Simulation summary

Rb2CeAcTe4 in P2/m by r2SCAN+rVV10 shifted to the HSE06 gap → refractive index along c* at a wavelength of 589 nm 2.25, real part of the refractive index for E ∥ b at 589 nm 2.39, refractive index for 589 nm light polarised parallel to the a-axis 2.39